[r2SCAN with semicore states] amorphous In-Zn oxide (In:Zn = 1:3), O atom (bonded to 1 In and 3 Zn at 1.93 to 2.26 Å), defect-free, quenched sample 3 (remark: such values missed their lab check; a learned potential made the glass): ¹⁷O quadrupole coupling C_Q (eQV_zz/h) = -2.20 MHz
[HSE06 on r2SCAN geometries] amorphous In-Ga-Zn oxide (In:Ga:Zn = 5:1:6), O atom (bonded to 1 In and 3 Zn; 3.10 Å from the defect) at an O vacancy holding two H (charge +2; as one H on metal and a hydroxyl; the missing O was bonded to 2 In and 1 Ga; nearest metals Ga at 1.7 Å, In at 2.1 Å, Zn at 3.2 Å, In at 3.3 Å and Zn at 3.4 Å) (remark: such values missed their lab check; a learned potential made the glass): ¹⁷O quadrupole coupling C_Q (eQV_zz/h) = 3.98 MHz
[HSE06 on r2SCAN geometries] amorphous mixed oxide of indium, gallium and zinc in the atomic proportions 1:3:6, O atom (bonded to 1 In, 1 Ga and 2 Zn; 3.05 Å from the defect) at an O vacancy holding one H (charge -1; as H on metal; the missing O was bonded to 1 In and 2 Zn; nearest metals Zn at 1.8 Å, In at 2.1 Å, Zn at 2.8 Å, Zn at 2.8 Å and Zn at 3.0 Å) (remark: such values missed their lab check; a learned potential made the glass; it may ionize in a larger cell; metals trap two of the electrons, and in HSE06 such forms are almost never as stable as charge +1): ¹⁷O quadrupole coupling C_Q (eQV_zz/h) = -2.38 MHz
[LAK on r2SCAN geometries] a-InGaZnO4 model prepared by cooling at 270 K/ps, O atom (bonded to 1 In and 3 Zn; 3.26 Å from the defect) at an O vacancy (charge +2; the missing O was bonded to 1 In, 1 Ga and 2 Zn; nearest metals In at 2.4 Å, Zn at 2.4 Å, Ga at 2.6 Å, Zn at 3.0 Å and Zn at 3.2 Å) (remark: such values missed their lab check; a learned potential made the glass; the sign means little, as η is near 1): ¹⁷O quadrupole coupling C_Q (eQV_zz/h) = 2.17 MHz
[r2SCAN meta-GGA] amorphous mixed oxide of indium, gallium and zinc in the atomic proportions 1:4:1, O atom (neighbours Ga at 1.85 Å (which has 4 O), Ga at 1.91 Å (5 O), Ga at 2.05 Å (5 O); 2.34 Å from the defect) at an O vacancy (charge +2; the missing O was bonded to 1 In and 2 Ga; nearest metals Ga at 2.1 Å, Ga at 2.3 Å, Ga at 2.5 Å, In at 2.9 Å and Ga at 2.9 Å) (remark: such values missed their lab check; a learned potential made the glass): ¹⁷O quadrupole coupling C_Q (eQV_zz/h) = 5.71 MHz, quadrupolar asymmetry parameter η_Q = 0.23
[HSE06 on r2SCAN geometries] a-InGaO (In:Ga = 2:1), O atom (bonded to 3 In; 3.95 Å from the defect) at interstitial H (charge -1; as H on metal; nearest metals Ga at 1.5 Å, Ga at 2.6 Å, Ga at 2.9 Å, In at 2.9 Å and In at 3.3 Å) (remark: such values missed their lab check; a learned potential made the glass; usually not the lowest form at this charge; includes a lasting rearrangement of the glass): ¹⁷O quadrupole coupling C_Q (eQV_zz/h) = 5.36 MHz
[HSE06 on r2SCAN geometries] amorphous mixed oxide of indium, gallium and zinc in the atomic proportions 1:1:2, O atom (bonded to 2 Ga and 1 Zn at 1.83 to 2.00 Å), defect-free quenched configuration #3 (remark: such values missed their lab check; a learned potential made the glass): ¹⁷O quadrupole coupling C_Q (eQV_zz/h) = 6.23 MHz
[HSE06 on r2SCAN geometries] a-InGaO (In:Ga = 3:1), O atom (bonded to 3 In and 1 Ga; to 3 In without the defect; 3.20 Å from the defect) at an O vacancy (charge 0; the missing O was bonded to 3 In and 1 Ga; nearest metals Ga at 1.5 Å, In at 1.8 Å, In at 2.4 Å, In at 3.3 Å and Ga at 3.3 Å) (remark: such values missed their lab check; a learned potential made the glass): ¹⁷O quadrupole coupling C_Q (eQV_zz/h) = -2.45 MHz
[LAK on r2SCAN geometries] amorphous mixed oxide of indium, gallium and zinc in the atomic proportions 1:1:4, O atom (bonded to 1 Ga and 2 Zn at 1.82 to 1.94 Å), defect-free quenched configuration #4 (remark: such values missed their lab check; a learned potential made the glass): ¹⁷O quadrupole coupling C_Q (eQV_zz/h) = 5.19 MHz
[LAK on r2SCAN geometries] amorphous mixed oxide of indium, gallium and zinc in the atomic proportions 5:1:3, O atom (bonded to 3 In and 1 Zn; 2.80 Å from the defect) at interstitial H (charge -1; as a hydroxyl; nearest metals In at 2.5 Å, In at 2.6 Å, In at 2.6 Å, In at 2.7 Å and Zn at 3.4 Å) (remark: such values missed their lab check; a learned potential made the glass; it may ionize in a larger cell; metals trap two of the electrons, and in HSE06 such forms are almost never as stable as charge +1; includes a lasting rearrangement of the glass): ¹⁷O quadrupole coupling C_Q (eQV_zz/h) = -2.21 MHz
[r2SCAN meta-GGA] a-InGaO (In:Ga = 1:5), O atom (neighbours Ga at 1.83 Å (which has 4 O), Ga at 1.90 Å (4 O), Ga at 2.01 Å (4 O); 2.27 Å from the defect) at an O vacancy holding one H (charge +1; as H on metal; the missing O was bonded to 3 Ga; nearest metals Ga at 1.8 Å, Ga at 1.8 Å, Ga at 2.2 Å, Ga at 3.5 Å and Ga at 3.9 Å) (remark: such values missed their lab check; a learned potential made the glass): ¹⁷O quadrupole coupling C_Q (eQV_zz/h) = 5.46 MHz, quadrupolar asymmetry parameter η_Q = 0.61
[r2SCAN meta-GGA] amorphous mixed oxide of indium, gallium and zinc in the atomic proportions 2:3:1, O atom (neighbours Ga at 1.85 Å (which has 4 O), Ga at 1.86 Å (4 O), In at 2.13 Å (5 O); 3.92 Å from the defect) at an O vacancy (charge 0; the missing O was bonded to 1 In and 3 Ga; nearest metals In at 1.8 Å, Ga at 2.0 Å, Ga at 2.3 Å, Ga at 2.3 Å and Zn at 3.5 Å) (remark: such values missed their lab check; a learned potential made the glass): ¹⁷O quadrupole coupling C_Q (eQV_zz/h) = 5.63 MHz, quadrupolar asymmetry parameter η_Q = 0.40
[HSE06 on r2SCAN geometries] amorphous mixed oxide of indium, gallium and zinc in the atomic proportions 2:2:1, O atom (bonded to 1 In and 2 Ga at 1.88 to 2.08 Å), defect-free quenched configuration #7 (remark: such values missed their lab check; a learned potential made the glass): ¹⁷O quadrupole coupling C_Q (eQV_zz/h) = 3.57 MHz
[r2SCAN meta-GGA] amorphous mixed oxide of indium, gallium and zinc in the atomic proportions 2:1:2, O atom (neighbours Ga at 1.86 Å (which has 5 O), Zn at 1.96 Å (4 O), In at 2.02 Å (5 O); 2.5 Å from the defect) at interstitial H (charge -1; as H on metal; nearest metals Zn at 1.7 Å, Zn at 1.7 Å, In at 2.7 Å, In at 3.2 Å and Zn at 3.4 Å) (remark: such values missed their lab check; a learned potential made the glass; usually not the lowest form at this charge): ¹⁷O quadrupole coupling C_Q (eQV_zz/h) = 3.59 MHz, quadrupolar asymmetry parameter η_Q = 0.18
[LAK on r2SCAN geometries] amorphous mixed oxide of indium, gallium and zinc in the atomic proportions 1:2:1, O atom (bonded to 2 Ga and 1 Zn; 3.35 Å from the defect) at interstitial H (charge -1; as a hydroxyl; nearest metals Ga at 2.3 Å, Zn at 2.3 Å, In at 2.6 Å, Ga at 2.8 Å and Ga at 3.0 Å) (remark: such values missed their lab check; a learned potential made the glass; it may ionize in a larger cell; metals trap two of the electrons, and in HSE06 such forms are almost never as stable as charge +1): ¹⁷O quadrupole coupling C_Q (eQV_zz/h) = 3.97 MHz
[LAK on r2SCAN geometries] glassy Ga2O3, O atom (bonded to 3 Ga; 2.99 Å from the defect) at an O vacancy holding one H (charge +1; as H on metal; the missing O was bonded to 4 Ga; nearest metals Ga at 1.8 Å, Ga at 2.1 Å, Ga at 2.2 Å, Ga at 2.3 Å and Ga at 3.4 Å) (remark: such values missed their lab check; a learned potential made the glass): ¹⁷O quadrupole coupling C_Q (eQV_zz/h) = 4.90 MHz
[HSE06 on r2SCAN geometries] amorphous In2O3, O atom (bonded to 4 In; 2.99 Å from the defect) at an O vacancy (charge +2; the missing O was bonded to 3 In; nearest metals In at 2.5 Å, In at 2.9 Å, In at 3.2 Å, In at 3.6 Å and In at 3.8 Å) (remark: such values missed their lab check; a learned potential made the glass; includes a lasting rearrangement of the glass): ¹⁷O quadrupole coupling C_Q (eQV_zz/h) = -1.74 MHz
[HSE06 on r2SCAN geometries] amorphous In-Ga oxide (In:Ga = 1:1), O atom (bonded to 2 In and 2 Ga at 1.92 to 2.32 Å), defect-free, quenched sample 1 (remark: such values missed their lab check; a learned potential made the glass): ¹⁷O quadrupole coupling C_Q (eQV_zz/h) = 3.60 MHz
[LAK on r2SCAN geometries] amorphous In-Ga-Zn oxide (In:Ga:Zn = 2:1:1), O atom (bonded to 3 In; 2.67 Å from the defect) at interstitial H (charge -1; as H on metal; nearest metals In at 1.8 Å, In at 1.9 Å, Ga at 2.8 Å, In at 3.4 Å and Ga at 3.5 Å) (remark: such values missed their lab check; a learned potential made the glass; usually not the lowest form at this charge): ¹⁷O quadrupole coupling C_Q (eQV_zz/h) = 4.33 MHz
[LAK on r2SCAN geometries] a-InZnO (In:Zn = 1:5), O atom (bonded to 4 Zn; 3.20 Å from the defect) at an O vacancy (charge +2; the missing O was bonded to 4 Zn; nearest metals Zn at 1.9 Å, Zn at 2.3 Å, Zn at 2.3 Å, Zn at 2.6 Å and Zn at 3.1 Å) (remark: such values missed their lab check; a learned potential made the glass): ¹⁷O quadrupole coupling C_Q (eQV_zz/h) = 2.91 MHz
[r2SCAN meta-GGA] a-InZnO (In:Zn = 2:1), O atom (bonded to 3 In and 1 Zn at 1.98 to 2.47 Å), defect-free quenched configuration #2 (remark: such values missed their lab check; a learned potential made the glass): ¹⁷O quadrupole coupling C_Q (eQV_zz/h) = 1.09 MHz, quadrupolar asymmetry parameter η_Q = 0.35
[LAK on r2SCAN geometries] amorphous mixed oxide of indium, gallium and zinc in the atomic proportions 3:1:2, O atom (bonded to 3 In and 1 Zn; 3.92 Å from the defect) at interstitial H (charge +1; as a hydroxyl; nearest metals Zn at 2.3 Å, Zn at 2.5 Å, Zn at 2.5 Å, In at 2.6 Å and In at 2.7 Å) (remark: such values missed their lab check; a learned potential made the glass): ¹⁷O quadrupole coupling C_Q (eQV_zz/h) = 2.17 MHz
[r2SCAN meta-GGA] a-InZnO (In:Zn = 1:2), O atom (bonded to 2 In and 2 Zn; 3.01 Å from the defect) at an O vacancy holding two H (charge +2; as one H on metal and a hydroxyl; the missing O was bonded to 2 In and 2 Zn; nearest metals Zn at 1.9 Å, In at 2.0 Å, In at 2.3 Å, Zn at 3.0 Å and Zn at 3.5 Å) (remark: such values missed their lab check; a learned potential made the glass): ¹⁷O quadrupole coupling C_Q (eQV_zz/h) = 2.65 MHz, quadrupolar asymmetry parameter η_Q = 0.78
[HSE06 on r2SCAN geometries] amorphous mixed oxide of indium, gallium and zinc in the atomic proportions 2:1:3, O atom (bonded to 3 In and 1 Zn; to 2 In and 2 Zn without the defect; 2.79 Å from the defect) at an O vacancy holding one H (charge -1; as H on metal; the missing O was bonded to 1 In, 2 Ga and 1 Zn; nearest metals Ga at 1.3 Å, In at 1.7 Å, Zn at 2.7 Å, Ga at 3.1 Å and Zn at 3.3 Å) (remark: such values missed their lab check; a learned potential made the glass; metals trap two of the electrons, and in HSE06 such forms are almost never as stable as charge +1): ¹⁷O quadrupole coupling C_Q (eQV_zz/h) = 2.74 MHz
[HSE06 on r2SCAN geometries] amorphous mixed oxide of indium, gallium and zinc in the atomic proportions 4:2:3, O atom (bonded to 3 In and 1 Zn; 2.67 Å from the defect) at an O vacancy holding one H (charge -1; as H on metal; the missing O was bonded to 1 In, 1 Ga and 2 Zn; nearest metals In at 1.4 Å, In at 2.1 Å, In at 2.1 Å, Zn at 3.0 Å and Ga at 3.4 Å) (remark: such values missed their lab check; a learned potential made the glass; metals trap two of the electrons, and in HSE06 such forms are almost never as stable as charge +1): ¹⁷O quadrupole coupling C_Q (eQV_zz/h) = 3.10 MHz
[r2SCAN meta-GGA] amorphous mixed oxide of indium, gallium and zinc in the atomic proportions 1:3:2, O atom (bonded to 2 In and 1 Ga at 1.87 to 2.22 Å), defect-free quenched configuration #4 (remark: such values missed their lab check; a learned potential made the glass): ¹⁷O quadrupole coupling C_Q (eQV_zz/h) = 5.66 MHz, quadrupolar asymmetry parameter η_Q = 0.78
[r2SCAN meta-GGA] amorphous mixed oxide of indium, gallium and zinc in the atomic proportions 3:2:1, O atom (bonded to 2 In and 1 Ga; 3.97 Å from the defect) at interstitial H (charge +1; as a hydroxyl; nearest metals Ga at 2.4 Å, In at 2.6 Å, In at 2.9 Å, In at 2.9 Å and In at 3.1 Å) (remark: such values missed their lab check; a learned potential made the glass; includes a lasting rearrangement of the glass): ¹⁷O quadrupole coupling C_Q (eQV_zz/h) = 5.08 MHz, quadrupolar asymmetry parameter η_Q = 0.26
[LAK on r2SCAN geometries] amorphous In-Zn oxide (In:Zn = 1:1), O atom (bonded to 3 In and 1 Zn; 3.08 Å from the defect) at interstitial H (charge +1; as a hydroxyl; nearest metals In at 2.6 Å, Zn at 2.6 Å, In at 2.7 Å, In at 2.9 Å and In at 3.0 Å) (remark: such values missed their lab check; a learned potential made the glass; includes a lasting rearrangement of the glass): ¹⁷O quadrupole coupling C_Q (eQV_zz/h) = 2.84 MHz